{"compound": "Ru(0001) fully covered with fcc-site H", "system": "Ta atom (in C16H40N4Ta, which has no bond to the surface; bonded to 4 N) of reacted Ta(NtBu)(NEt2)3 (turned into C16H40N4Ta (with H from the slab, with no bond to the surface)), coverage 0.63 per nm²", "method": "r²SCAN on r²SCAN+rVV10 geometries", "remark": "other products may be lower; a charge-transfer final state, so the main line may lie higher", "q_Bader(Ta) with the core hole (hole charge included) [e]": 2.02, "Bader electrons gained by the adsorbate upon core-hole creation (overestimates the charge transfer)": 0.73}
{"compound": "bare Ta(110)", "system": "surface Ta atom (bonded to 10 Ta, and to O of the adsorbate; 0.1 Å above the adsorbate-free surface's top heavy atom; one of 3 alike) beside adsorbed atomic O, coverage 0.81 per nm²", "method": "r²SCAN on r²SCAN+rVV10 geometries", "ground-state QTAIM charge of Ta [e]": 0.35, "q_Bader(Ta) with the core hole (hole charge included) [e]": -0.32, "spread of initial-state Ta 4f7/2 binding-energy shifts over like sites (maximum minus minimum) [eV]": 0.06}
{"compound": "hafnium zirconate (HfZrO4)", "space_group": "No. 7", "system": "complex of a tantalum-on-hafnium substitution and a vacancy on the hafnium sublattice, polar orthorhombic phase, Hf and Zr in alternate (001) planes, charge -1, atom: Ta with 7 O at 1.95 to 2.19 Å, part of the defect", "method": "DFT (r2SCAN)", "Ta Bader charge q (ground state) [e]": 2.93}
{"compound": "osmium (Os)", "space_group": "No. 194", "system": "tantalum at a substitutional site", "method": "DFT (r2SCAN)", "Bader charge on Ta [e]": 1.54, "Ta site moment, m(Ta) [μ_B]": 0, "Ω_rel [Å^3]": 3.4, "minimum Ta-Os distance [Å]": 2.70}
{"compound": "(0001)-oriented α-Al2O3 with its surface hydroxylated to 15.3 bridging OH per nm²", "system": "Ta atom (in Br5Ta; bonded to 5 Br, and to O of the surface) of reacted TaBr5 (turned into Br5HOTa (with OH from the slab, with no bond to the surface)), coverage 0.73 per nm²", "method": "r²SCAN on r²SCAN+rVV10 geometries", "remark": "other products may be lower", "ground-state QTAIM charge of Ta [e]": 2.42}
{"compound": "distorted cubic TaN(100) without adsorbates", "system": "surface Ta atom (bonded to 5 N, and to I of the adsorbate; 0.6 Å below the adsorbate-free surface's top heavy atom; one of 4 alike) beside reacted SiI4 (split into I2Si (on Ta) and 2 × I (on Ta)), coverage 0.65 per nm²", "method": "r²SCAN on r²SCAN+rVV10 geometries", "remark": "the thin slab distorts; the surface is metastable, as it has a lower form; other products may be lower", "ground-state QTAIM charge of Ta [e]": 1.88, "q_Bader(Ta) with the core hole (hole charge included) [e]": 1.36, "spread of initial-state Ta 4f7/2 binding-energy shifts over like sites (maximum minus minimum) [eV]": 0.11}